Simulation summary

gas-phase SiH2Cl2 activation by RhH(CO)3 through oxidative addition to yield RhH(SiH2Cl)Cl(CO)3 by transition-state theory with Eckart tunneling on ωB97M-V//ωB97X-D3(BJ) (remark: this method missed its lab check on rates; may be far slower at low pressure) -> log10(k∞/k_coll) at 100 °C -14.2, log10(k∞/k_coll) at 200 °C -12.4, log10(k∞/k_coll) at 300 °C -11.3, log10(k∞/k_coll) at 400 °C -10.5
decomposition Al(CH3)Br* → Al(CH3)* + Br* over Al-terminated γ-TiAl(110) by RPBE//rev-vdW-DF2 (remark: this method puts whole depositions too far uphill) -> reaction energy E_rxn, non-interacting separate adsorbates 0.05 eV
CH3NCH2 adsorbed on CoAl(110) exposing both Al and Co atoms by RPBE//rev-vdW-DF2 (remark: the same calculation in rev-vdW-DF2 missed its lab check) -> E_ads (negative if bound) -0.94 eV, E_form (ref. CH4(g), NH3(g), H2(g)) 2.38 eV
gaseous RuEt, name: ethylruthenium by ωB97X-D3(BJ) (remark: a species has a lower, rearranged form) -> net atomic charge of ruthenium in the Hirshfeld scheme 0.22 e, Hirshfeld fragment charge of C2H5 -0.22 e, Hirshfeld spin population on the Ru atom 2.92, Hirshfeld spin population on the ethyl ligand 0.09
Cu-site Co at the symmetric tilt grain boundary with (112) boundary plane and [1-10] tilt axis in θ-CuAl2, 1 solute atom per 0.83 nm² by r2SCAN meta-GGA (remark: not checked against measurements; the fracture surfaces are metastable) -> free-surface minus interface segregation energy per solute atom (Rice-Wang, negative = embrittling), with the most stable site on either fracture surface 0.57 eV, W_sep(segregated) − W_sep(clean), solute at the lowest-energy site on either fracture surface 0.11 J/m^2, free surface segregation energy E_seg (bulk CuAl2 substitutional reference, solute in its lowest-energy site on either fracture surface, exothermic negative) 0.03 eV
IGZO (InGaZnO4) [P2/m, #10], silicon on the gallium site complexed with a native oxygen interstitial, cation-ordered supercell, global-minimum configuration found per charge state by HSE06 hybrid DFT (remark: not checked against measurements) -> trace of the relaxation volume tensor for q = +1, EF at the VBM 5.5 Å3, relaxation volume in charge state +1 with the Fermi level at the conduction band minimum 9.2 Å3, change in formation energy per unit tensile biaxial strain in the (001) plane for charge state +1 with the Fermi level at the valence band maximum 72 meV/%, formation energy change per unit tensile strain under [100] uniaxial stress, q = +1, EF at the valence band maximum -18 meV/%
polar orthorhombic (Pca21) ZrO2 with Ba on 3.12% of the cation sites and compensating vacancies on 1.56% of the O sites, clamped to the polar phase's (111) plane at +1% biaxial strain, in its own lowest orientation, one quasi-random Zr31BaO63 cell by r2SCAN+rVV10 -> mean Bader charge on Ba atoms 1.53 e, mean Bader charge on Zr atoms 2.69 e, mean Bader charge on O atoms -1.34 e
Mo [Im-3m], Cl migration by the interstitial mechanism, at the highest saddle for diffusion in three dimensions, Cl next to 5 Mo by r2SCAN meta-GGA -> vibrational quantum of Cl for the lower of two modes orthogonal to the reaction coordinate (rigid host) 54 meV, energy ħω of the higher of the two Cl modes transverse to the diffusion path (frozen lattice) 66 meV
the gas-phase reaction CH3C(CH2)CCH → CH2C(CH2)CCH + H by r2SCAN+rVV10//PBE0-D3(BJ) (remark: not checked against measurements) -> enthalpy change for the reaction at 298 K 348.5 kJ/mol
β-Si3N4(0001) surface with 6.0 NH2/nm² and 6.0 NH/nm², reaction N-H* + SiH3(NMe2) → N-SiH3* + HNMe2 (first ligand exchange), simulation cell of area 1.50 nm² by HSE06-D3(BJ)//r2SCAN+rVV10 (remark: r2SCAN+rVV10 missed its lab check on barriers) -> reaction barrier with respect to the adsorbed initial state 1.10 eV, transition state energy ETS referenced to the non-interacting reactants 0.67 eV, ΔE‡_rev (adsorbed products → TS) 1.36 eV, overall barrier for reaction and desorption, taken as the largest uphill energy difference from any earlier to any later state 1.10 eV
indium-doped wurtzite Al0.75Sc0.25N (16.7% of cation sites), zero stress, single Al28Sc12In8N48 SQS, monodomain state by r2SCAN+rVV10 (remark: not checked against measurements) -> e33 1.94 C/m2, e31 -0.67 C/m2, e15 -0.32 C/m2, e31,f -1.65 C/m2
low quartz (silica), oxygen vacancy, charge -1, spin 1/2, about C1 symmetry, nucleus: Si with 3 O at 1.66 to 1.70 Å and 1 Si at 2.43 Å, 2.43 Å from the atom with the most spin by r2SCAN on HSE06 geometries (remark: a lower, rearranged state exists) -> site spin magnetisation (Voronoi-cell integration) 0.288 electrons
amorphous AlN, one H2 molecule by transition-state theory on r2SCAN+rVV10 (remark: not checked against measurements; a learned potential made the glass; for the intact gas, which may also react with the glass; may be too low, as a cell with no path isn't counted; uncertain by an order of magnitude or more; a real film may be far more permeable) -> decadic logarithm of the gas permeability coefficient in mol/(m s Pa), low-concentration limit, 25 °C, median of 4 model cells -87.2, decadic logarithm of the gas permeability coefficient in mol/(m s Pa), low-concentration limit, 200 °C, median of 4 model cells -60.0, decadic logarithm of the gas permeability coefficient in mol/(m s Pa), low-concentration limit, 400 °C, median of 4 model cells -46.3
gaseous [Pb(NEtMe)2]2 by PBE0-D3(BJ) -> closest Pb-N separation between the central atom and its ligands 2.175 Å, maximum centre–ligand Pb–N bond distance 2.390 Å, IAO atomic charge at the Pb centre 0.68 e, Bader charge of the central Pb atom 1.07 e, M···M distance (M = central atom) 3.621 Å
zirconium nitride (ZrN) [Fm-3m, #225], silver on the zirconium site by optB86b-vdW on r2SCAN geometries (remark: not checked against measurements) -> dissolution energy of Ag with elemental bulk Ag and Zr as reference states 5.13 eV
gas-phase reaction SiF3(OEt) → SiF3(OH) + C2H4 by r2SCAN-D4//PBE0-D3(BJ) (remark: not checked against measurements) -> ΔH(298 K) of reaction 63.1 kJ/mol
Mg solute atom at the [001] symmetric tilt Σ5 (210) grain boundary in face-centred cubic Ir, replacing iridium 2.8 Å from the grain-boundary plane, one solute atom for every 0.83 nm² by r2SCAN meta-GGA (remark: this method missed its lab check) -> ΔE_seg (bulk Ir substitutional reference, negative = exothermic segregation) -0.14 eV
Al-rich antiphase boundary on (1 1 1) with displacement vector 1/2[1 0 0] in fluorite PtAl2 by LAK + Landauer transport (remark: the same calculation in r2SCAN missed its lab check on pure metals' clean boundaries) -> area-normalized resistance 0.579 fΩ m², mean reflection coefficient for electrons 35.0 %, Landauer–Büttiker conductance per unit area 0.6042 ×10¹⁵ S/m²
anatase-type TiO2 with Ti-site co-doping by 1 Al and 1 Sb per 16 formula units, lowest-energy configuration found, zero stress by DFT-LDA (remark: the same calculation in r2SCAN+rVV10 missed its lab check; these methods wrongly put other TiO2 phases below rutile) -> total energy with respect to the rutile phase 5.8 meV per formula unit
Ti adatom on free-standing O-doped 1H-MoTe2 monolayer (one upper-face Te replaced by O) by HSE06+rVV10 on r2SCAN+rVV10 geometries (remark: not checked against measurements; a trap on the path costs more to leave; assumes that the spin changes freely) -> permeation barrier through the sheet from the upper side, relative to the adsorption site where the atom lands 2.34 eV, Ea for penetration of the sheet from below, from the landing site 1.79 eV
ZrO2 in the tetragonal P42/nmc phase with 6.25% gallium and 6.25% tantalum substitution on the cation sublattice, relaxed lattice parameters and positions (zero stress), one Zr28Ga2Ta2O64 SQS, no configurational averaging by HSE06 hybrid DFT (remark: not checked against measurements; the tetragonal cell is distorted, and is tetragonal only on average) -> calculated energy gap (counting any defect levels) 5.53 eV
slab of Si(111) whose top-layer atoms are each capped with one F, etch step (*Si)SiF3 + HCl(g) → *SiH + SiClF3(g) (HCl breaking the last Si-Si back bond; once the site has reacted with 2 F2), in-plane cell area of 1.15 nm² by r2SCAN+rVV10 (remark: an adsorbed atom starts beneath the surface; may include the relief of strain in an etched pit; other bonds change too; the product probably lies well above its usual form) -> ΔE_ZPE (separated reactants → separated products) 0.06 eV
amorphous multicomponent oxide with In, Ga and Zn cations in a mole ratio of 1:4:1, O atom (bonded to 2 In and 1 Ga; 3.39 Å from the defect) at interstitial H (charge -1; as H on metal; nearest metals Ga at 1.6 Å, Ga at 2.5 Å, In at 2.7 Å, Ga at 2.9 Å and Ga at 3.4 Å) by HSE06 on r2SCAN geometries (remark: such values missed their lab check; a learned potential made the glass; usually not the lowest form at this charge) -> C_Q (e²qQ/h) of ¹⁷O 5.64 MHz
gaseous GeH2(OH2), name: aquadihydridogermanium by r2SCAN-D4//ωB97X-D3(BJ) (remark: not checked against measurements) -> vertical IP 8.38 eV, IP_ad 7.64 eV, electron affinity (adiabatic, anion in loosely held pieces) 1.16 eV, anion vertical detachment energy (anion consists of loosely bound fragments) 1.73 eV
surface reaction CH2CCHC_ads → CHCCHC_ads + H_ads on NiSi(010) terminated by both Ni and Si atoms (axis convention b < a < c) by harmonic transition-state theory on r2SCAN+rVV10//rev-vdW-DF2 (remark: the same calculation in rev-vdW-DF2 missed its lab check on barriers; the surface itself rearranges) -> log10 of the forward rate constant in s⁻¹ at 200 °C 1.4, log10 of the forward rate constant in s⁻¹ at 300 °C 3.4, log10 of the forward rate constant in s⁻¹ at 400 °C 4.9, lg(k_rev/s⁻¹) at 300 °C, site-normalised, unit coverages 7.4
gas-phase dissociative electron attachment e⁻ + InMe2(CH2SiMe3) → InMe2 + CH2SiMe3⁻ by ωB97M-V//ωB97X-D3(BJ) (remark: not checked against measurements) -> thermodynamic threshold (T = 0 K) 1.94 eV
CH3CH(CH3)CH3 adsorbed on Ru(0001) by r2SCAN+rVV10//rev-vdW-DF2 (remark: the same calculation in rev-vdW-DF2 missed its lab check on binding energies) -> ΔG of adsorption at 200 °C and a pressure of 10 Pa, harmonic adsorbate model 0.40 eV, ΔG of adsorption at 300 °C and a pressure of 10 Pa, harmonic adsorbate model 0.63 eV, ΔG of adsorption at 400 °C and a pressure of 10 Pa, harmonic adsorbate model 0.84 eV
cubic gallium phosphide, oxygen on the phosphorus site complexed with a gallium vacancy, global-minimum configuration found for each charge state by HSE06 hybrid DFT (remark: not checked against measurements) -> trap level Et − Ev (-1/-2) 0.84 eV, pressure coefficient of ε(-1/-2) − EV -12 meV/GPa, pressure coefficient of EC − ε(-1/-2) -7 meV/GPa
amorphous In-Ga mixed oxide with a molar In-to-Ga ratio of 1:1, Ga atom (bonded to 5 O at 1.82 to 2.15 Å), pristine, quenched model 1 by LAK on r2SCAN geometries (remark: such values missed their lab check; a learned potential made the glass) -> C_Q (e²qQ/h) of ⁷¹Ga -19.5 MHz
gaseous Y(C5H5)3, from the crystal with space group P21/c, 8 formula units per primitive cell, hypothetical packing copied from the Ho analogue by rev-vdW-DF2 -> dipole moment 0.03 D, average Y-C bond distance 2.683 Å
reaction [BiCl2(H2O)6]⁺ ⇌ [BiCl2(OH)(H2O)2] + 3 H2O + H⁺ in aqueous solution by r2SCAN-D4/SMD//B3LYP-D4 with no outer waters and a literature proton hydration energy (remark: the same calculation in ωB97M-V/SMD missed its lab check; the method's mean absolute error on like measurements is 4.0 log units) -> −log₁₀ Ka (T = 25 °C) -1.0
CaIr3Si7 [R-3c], r2SCAN structure by r2SCAN + Boltzmann transport with a constant mean free path (remark: this method missed its lab check) -> Hall carrier density at 295 K from the absolute value of the average Hall coefficient 1.32 ×10²² cm⁻³, Hall mobility per nm of mean free path at 295 K 1.51 cm²/(V s)